Calculated properties

Crystal & Symmetry & System & Theory & Remark & Isotropic ⁶⁹Ga hyperfine coupling a [MHz] & Axial ⁶⁹Ga hyperfine coupling b (A∥ = a + 2b) [MHz] \\
\hline
wurtzite gallium(III) nitride & P63mc, hexagonal & complex formed by a substitutional Mn impurity at the Ga site and a N vacancy, charge +3, spin 2, about Cs symmetry, nucleus: Ga with 4 N at 1.94 to 1.97 Å, 3.34 Å from the atom with the most spin & HSE06 & the isotropic part lacks core polarization & 19.1 & 1.06 \\